* a parallel bilayer of GaS sliding from AbbA BccB to AbbA CaaC stacking, at +2% biaxial strain, sites lettered from the bottom, anions in capitals: optB86b-vdW (remark: not checked against measurements; this method probably binds layers somewhat too strongly) interlayer cohesive energy 18.94 meV/Å^2, barrier height along the sliding path 15.36 meV per unit cell, sliding energy barrier per unit area 1.321 meV/Å^2
* clean (110) face of SnO2 in the rutile structure, surface Sn atom (bonded to 5 O, and to O of the adsorbate; 1.5 Å below the adsorbate-free surface's top heavy atom; one of 2 alike) beside reacted hexafluoroacetylacetone (enol) (split into C5HF6O2 (on Sn) and H (on O)), coverage 0.78 × 10¹⁴ cm⁻²: r2SCAN on r2SCAN+rVV10 geometries (remark: other products may be lower) atoms-in-molecules (AIM) charge on Sn in the ground state 2.58 e, Bader charge of Sn with the core hole (hole charge included) 2.89 e
* initially bare Cu(111), then modified (added Cl: 18.2 per nm²), recoil ejection of CuCl from the surface, kick along the outward normal to the group CuCl as a whole with ligands that it shared with its neighbours, which has 1 Cu-Cu, 3 Cu-Cl and 2 Cl-Cu bonds to the surface and whose Cu lies 1.75 Å below the highest atom, 0.66 nm² cell at 0 K: r2SCAN+rVV10 on r2SCAN geometries (remark: the same calculation in r2SCAN missed its lab check on differences between elements' cohesive energies) rigid separation energy of neutral CuCl from the surface (no atoms relaxed) 4.04 eV
* InGaZnO4 (amorphous, low density, 5.24 g/cm³), In atom (neighbours O at 2.06, 2.15 and 2.21 Å; nearest metal In at 3.29 Å; 2.86 Å from the defect) with the most spin in its sphere at an O vacancy holding one H (charge 0; as H on metal; the missing O was bonded to 2 In and 1 Ga; nearest metals Ga at 1.9 Å, In at 2.3 Å, In at 2.4 Å, In at 2.9 Å and Ga at 3.2 Å): LAK on r2SCAN geometries (remark: a learned potential made the glass; this form is never the stable one in HSE06) spin-up minus spin-down s-electron count in the atomic PAW sphere 0.217 electrons, l = 1 projected spin population in the atom's PAW augmentation sphere 0.055 electrons, on-site d spin population (PAW sphere) 0.001 electrons
* nickel impurity at the CSL Σ3 (112)[1-10] symmetric tilt boundary in face-centred cubic rhodium, solute on the Rh site 1.4 Å away from the interface plane, boundary area of 0.71 nm² per solute atom: r2SCAN meta-GGA (remark: this method missed its lab check) segregation energy from substitutional solution in bulk rhodium (negative when the solute is bound) -0.13 eV
* orthorhombic Si2N2O (Cmc21), complex formed by a substitutional P impurity at the Si site and a substitutional B impurity at the Si site, charge -1, spin 1/2, about C1 symmetry, nucleus: N with 1 B at 1.59 Å, 1 P at 1.68 Å and 1 Si at 1.74 Å, 1.68 Å from the atom with the most spin: HSE06 hybrid DFT (remark: this charge is never the stable one) principal component of A(¹⁴N) with the smallest absolute value 75.9 MHz, principal component of A(¹⁴N) with the second-largest magnitude 76.7 MHz, largest-magnitude principal value of the ¹⁴N hyperfine tensor 93.5 MHz, part of the ¹⁴N hyperfine constant a_iso due to core-electron spin polarization -3.78 MHz
* hexagonal Ru (P63/mmc), randomly distributed substitutional Pt on Ru sites, concentration of 3.1 per 100 host sites: r2SCAN on PBEsol geometries electronic density of states at the Fermi energy, N(EF) 0.86 states/(eV atom)
* wet-etch step in which HF in water breaks the Si-N bond of the SiCN cluster model SiF3-NHSi(CH3)3, 3 additional explicit water molecules, 1 M etchant, associative mechanism: ωB97M-V/SMD//B3LYP-D4 (remark: this method missed its lab check) ΔE_elec of the adduct intermediate Int3 vs. separated reactants -131.1 kJ mol⁻¹, electronic energy of the fourth transition state relative to the separated reactants (Si-N breaks and H transfer) -55.3 kJ/mol, electronic energy of the exit-channel complex relative to the separated-reactant asymptote -142.1 kJ mol⁻¹
* amorphous In-Zn oxide (In:Zn = 1:5), O atom (bonded to 4 Zn; 3.22 Å from the defect) at interstitial H (charge -1; as H on metal; nearest metals Zn at 1.6 Å, Zn at 1.7 Å, Zn at 2.9 Å, Zn at 3.2 Å and Zn at 3.2 Å): r2SCAN meta-GGA (remark: such values missed their lab check; a learned potential made the glass; usually not the lowest form at this charge; includes a lasting rearrangement of the glass; the sign means little, as η is near 1) nuclear quadrupole coupling constant C_Q of ¹⁷O -1.22 MHz, quadrupolar asymmetry parameter ηQ 0.90
* amorphous In-Zn-O with In:Zn = 5:1, H atom (neighbours In at 1.83 Å (which has 4 O), Zn at 2.16 Å (4 O); nearest O at 2.63 and 2.78 Å) at an O vacancy holding two H (charge 0; as two H on metals; the missing O was bonded to 3 In; nearest metals In at 2.0 Å, In at 2.1 Å, In at 2.2 Å, In at 3.3 Å and Zn at 3.3 Å): LAK on r2SCAN geometries (remark: such values missed their lab check, which had only other elements; a learned potential made the glass) ²H C_Q 0.047 MHz, quadrupolar asymmetry parameter ηQ 0.18
* WF6 adsorbed on AlN(10-10), with one NH2 on each top Al and one H on each top N, coverage 1.08 per nm², intact: RPBE-D3//r2SCAN+rVV10 (remark: not checked against measurements; at best metastable, as a reacted form is lower in r2SCAN+rVV10; a bond of the surface opens) energy of adsorption, negative when adsorption is favorable -0.91 eV
* non-crystalline In–Ga–Zn oxide with [In]:[Ga]:[Zn] = 5:1:6, Zn atom (bonded to 5 O; 3.16 Å from the defect) at an O vacancy holding one H (charge -1; as H on metal; the missing O was bonded to 2 In and 1 Ga; nearest metals Ga at 1.6 Å, In at 1.7 Å, In at 2.4 Å, Zn at 3.3 Å and Zn at 3.7 Å): LAK on r2SCAN geometries (remark: such values missed their lab check; a learned potential made the glass; it may ionize in a larger cell; metals trap two of the electrons, and in HSE06 such forms are almost never as stable as charge +1) ⁶⁷Zn NMR quadrupolar coupling parameter C_Q -26.3 MHz
* ordered Hf0.5Zr0.5O2 (Pc), complex formed by a substitutional Y impurity at the Zr site and a substitutional Al impurity at the Hf site, spin-1/2 center of approximate C1 symmetry in the -1 charge state, polar o-phase, Hf and Zr ordered on alternate (001) planes: HSE06 hybrid DFT (remark: this charge is never the stable one) total aluminum spin population -0.01 electrons, total hafnium spin population -0.01 electrons, total oxygen spin population 1.03 electrons, total yttrium spin population 0.00 electrons, total zirconium spin population -0.01 electrons
* amorphous-Al2O3/β-Ga2O3(-201) stack, Ga atom (bonded to 4 O at 1.81 to 1.95 Å; 2.4 Å from the defect's centre; 4.0 Å into the β-Ga2O3 from the interface) at interstitial H (charge +1; 4.0 Å into the β-Ga2O3 from the interface) in a stack: PBEsol ΔSCF on HSE06 geometries (remark: atoms' shifts narrowly missed their lab check; one small model of the interface; the glass has partly ordered) defect-induced shift in the Ga 2p binding energy of the same atom 0.66 eV, Ga 2p binding-energy shift excluding final-state screening, vs. the same atom with no defect 0.66 eV, final-state contribution to the Ga 2p core-level shift relative to the same atom without the defect 0.00 eV
* a free-standing (110) film of 6 cation layers cut from rutile (P42/mnm) TiO2, 2×1 cell, bare, doped with 1 Ca for Ti and 1 O vacancy per 38 Å² cell, dopants in the second cation layer: r2SCAN+rVV10 (remark: not checked against measurements; includes a move of the O vacancy to the surface) ⟨ECoN⟩ of Ca 5.3, avg. bond length (Ca) 2.293 Å, average Bader charge of Ca 1.61 e, shortest Ca–vacancy distance d(Ca–V_O) 3.50 Å, change in bond vectors far from the dopant atoms (mean) 0.02 Å
* short-circuited metal-insulator-metal stack of Rh(110), tetragonal P42/nmc ZrO2(100) and Rh(110), 8 cation planes thick, clamped to the polar phase's lattice, pseudocubic indices, fourfold axis in the plane along the polar phase's long axis, fcc Rh strained to fit the film, abrupt single-domain model, planes counted from an interface, mean of both sides: r2SCAN+rVV10 (remark: not checked against measurements) average cation charge from Bader analysis in cation layer 1 2.53 e, average cation charge from Bader analysis in cation layer 2 2.68 e, average cation charge from Bader analysis in cation layer 3 2.68 e, average cation charge from Bader analysis in cation layer 4 2.68 e
* GeO2 on Ge(110), O atom (bonded to 2 Ge at 1.73 to 1.79 Å with an angle of 134°; 3.4 Å from the defect's centre; 0.6 Å into the amorphous GeO2 from the interface) at a Ge dangling bond (backed by three Ge) (charge -1; 0.5 Å into the Ge from the interface) in a stack: PBEsol ΔSCF on HSE06 geometries (remark: atoms' shifts narrowly missed their lab check; one small model of the interface) defect-induced shift in the O 1s binding energy of the same atom -0.35 eV, O 1s binding-energy shift excluding final-state screening, vs. the same atom with no defect -0.35 eV, final-state contribution to the O 1s core-level shift relative to the same atom without the defect 0.00 eV
* (-111)-oriented monoclinic ZrO2 after surface hydroxylation (4.5 × 10¹⁴ OH/cm² in bridging sites), surface Zr atom (bonded to 7 O and H; 1.2 Å below the adsorbate-free surface's top heavy atom) beside intact adsorbed SiH2(NEt2)2, coverage 0.75 × 10¹⁴ cm⁻²: r2SCAN ΔSCF on r2SCAN+rVV10 geometries (remark: its lab check passed, but had no case like this; a bond of the surface opens; less sure for a transition metal in a compound) ΔEB(Zr 3d5/2) relative to the substrate line 0.24 eV, ΔBE_initial(Zr 3d5/2) vs. substrate peak 0.26 eV, core-hole screening contribution to the Zr 3d5/2 BE shift relative to the substrate signal -0.02 eV
* adsorbed BH2 on Ir(211) with preadsorbed F at 12.8 atoms/nm², 1.09 nm² surface supercell: RPBE//rev-vdW-DF2 (remark: the same calculation in rev-vdW-DF2 missed its lab check on clean surfaces; a bond is so stretched that an adsorbate may be little more than its pieces; the layer rearranges into a higher form than its reference, and a lower one may exist; an adsorbed state may be short-lived) E_ads − E_ads(clean surface), positive if weaker 1.05 eV
* encounter complex for gas-phase conversion of WHF5 and AlH3 into WH2F4 and AlH2F by ligand exchange, multiplicity = 1: ωB97X-D3(BJ) W–F distance (bond broken in the reaction) 1.84 Å, W-F Mayer bond order (bond broken by the reaction) 1.08, Al–H distance (bond broken in the reaction) 1.72 Å, Al-H Mayer bond order (bond broken by the reaction) 0.37, separation of the tungsten and hydrogen atoms between which the reaction forms a bond 1.82 Å, bond order (Mayer) of the W–H bond formed on going from reactants to products 0.53
* Zr in place of one Co atom 0.2 Å below the Al/Co-terminated CoAl(110) surface: BEEF-vdW on rescaled rev-vdW-DF2 geometries (remark: the same calculation in rev-vdW-DF2 missed its lab check on pure metals) E_sub (Zr from Zr(s), Co to FM Co(s)) 0.56 eV, solute segregation energy (zero at the corresponding site 4.1 Å deep, negative where this site is more stable) -2.18 eV
* a single Y adatom on Pt(100): DFT (PBEsol) (remark: the same calculation in r2SCAN+rVV10 missed its lab check on barriers) hopping barrier along the easiest diffusion direction 0.883 eV, Ea (exchange mechanism, adatom with surface atom) 0.979 eV
* W (Im-3m), ordered alloy with Re on 1 of 16 W sites, neutral W15Re cell of symmetry Pm-3m, in tension along [100], other stresses relaxed: RPBE true tensile stress σ at ε = 15% 25.5 GPa
* H-covered Si0.5Ge0.5(100)(2×1) (two H per dimer, one on each atom), recoil ejection of H from the surface, one run with a 4.046 eV kick on the outermost H atom, surface bond count 1 (H-Ge), 50° from the outward normal at a random open azimuth, 1.22 nm² surface cell at 0 K: r2SCAN molecular dynamics force pulling the H atom back toward the surface at 3.5 fs 2.19 eV/Å, force pulling the H atom back toward the surface at 10.19 fs 0.33 eV/Å, force pulling the H atom back toward the surface at 22.13 fs 0.06 eV/Å, force pulling the H atom back toward the surface at 38.02 fs 0.02 eV/Å, force pulling the H atom back toward the surface at 56.94 fs 0.02 eV/Å
* bare, unpassivated (110) In0.5Ga0.5As, reacted HCl (split into Cl (on In) and H (on As)), coverage 0.69 × 10¹⁴ cm⁻²: r2SCAN on r2SCAN+rVV10 geometries (remark: the alloy is an ordered stand-in; other products may be lower) ΔE_vac (adsorbate-covered minus adsorbate-free surface) 0.32 eV
* initially bare tetragonal SrTiO3(001), TiO2-ended, after replacing 5.0 O per nm² by S, surface unit cell of 1.21 nm²: r2SCAN+rVV10 (remark: a rebuilt layer, which a real surface needn't reach) valence band maximum of the slab's upper half relative to vacuum -6.56 eV, CBM of the slab's upper half vs. vacuum -4.66 eV
* uncovered (111) face of palladium, Mo atom (in C5MoO5; bonded to 4 C and O, and to 2 Pd of the surface) of reacted Mo(CO)6 (split into C5MoO5 (on Pd) and CO (on Pd)), coverage 0.95 × 10¹⁴ cm⁻²: r2SCAN ΔSCF on r2SCAN+rVV10 geometries (remark: its lab check passed, but had no case like this; its calibration, in a metal, may not carry over; other products may be lower; less sure for a transition metal in a compound) Mo 3d5/2 binding energy (referenced to the Fermi level, calibrated to one measured line) 227.65 eV
* Si–Si bond cleavage in the silicon cluster model Si(SiH3)3-SiH3 by HF and H3O⁺ in aqueous solution, reactants plus 3 explicit H2O, preformed etchant complex conc. 1 M, direct non-adduct route: LC-ωPBE-D3(BJ)/SMD//B3LYP-D4 (remark: this method missed its lab check; the change with temperature is unreliable) log10 k (Eyring, per bond, k in s⁻¹, 80 °C, 1 M preassociated etchant) -16.2
* decomposition of WO2Cl2* to WOCl2* + O* over silicon-terminated tetragonal WSi2(112) with preadsorbed iodine (5.6 atoms/nm²), 1.24 nm² surface supercell: harmonic transition-state theory on RPBE//rev-vdW-DF2 (remark: the surface itself rearranges; the layer rearranges into a lower form than its reference; an adsorbed state may be short-lived; counts from the reactant's rearranged layer; the top may be too high, as its layer is in a higher form than the reactant's; may include a further rebuilding of the surface; may be too fast, as any rise to the separated fragments isn't counted; the reactant is unbound in this method, so this means little) log10 k_fwd (s⁻¹) at 200 °C 5.7, log10 k_fwd (s⁻¹) at 300 °C 7.0, log10 k_fwd (s⁻¹) at 400 °C 7.9
* a shorted capacitor of tetragonal (P4mm) KNbO3 (001) between Ag(001) electrodes, 17 cation planes thick, ending in NbO2, fcc Ag strained to fit the film, started as one domain, polarity named as it started: r2SCAN+rVV10 (remark: not checked against measurements; the film split into two opposed domains, so its polarization and field are only means; sensitive to the k-mesh; carriers spilled into the film in r2SCAN+rVV10, so barriers and fields reflect a pinned band edge, not the interface; rough, as the potential in the film isn't linear) electric displacement field (D) at the film midplane 9.4 μC/cm2
* monoclinic HfO2, substitutional As impurity at the O site, mean over crystal directions, 1×10²⁰ cm⁻³ defects of net charge +5, arsenic displaced on relaxation to a quasi-interstitial position by the empty threefold oxygen site, scattering by free electrons and holes omitted: r2SCAN + T-matrix and Boltzmann transport (remark: this method missed its lab check on dopants that give free carriers; the host's anharmonic force constants fit less well than usual) lattice thermal conductivity κL at 300 K in the mass-only approximation for defect scattering 12.5 W/mK
* non-crystalline In–Ga–Zn oxide with [In]:[Ga]:[Zn] = 10:1:1, O atom (bonded to 3 In; 3.34 Å from the defect) at interstitial H (charge -1; as H on metal; nearest metals In at 1.8 Å, In at 2.8 Å, Zn at 2.9 Å, Ga at 3.2 Å and In at 3.2 Å): HSE06 on r2SCAN geometries (remark: such values missed their lab check; a learned potential made the glass; usually not the lowest form at this charge; includes a lasting rearrangement of the glass) nuclear quadrupole coupling constant C_Q of ¹⁷O 5.48 MHz